{"compound": "rocksalt MgO with 2 Mg replaced by Be in a supercell of 16 formula units", "system": "one quasi-random cell, (001) film at 0% biaxial strain, space group Cm", "method": "LDA", "remark": "not checked against measurements", "theoretical band-gap energy [eV]": 4.8}
{"compound": "a 5-layer stack of WS2 in AbA CaC BcB AbA BaB stacking", "system": "sites lettered from the bottom, anions in capitals", "method": "rev-vdW-DF2 with spin-orbit coupling", "remark": "not checked against measurements", "theoretical band-gap energy [eV]": 0.9}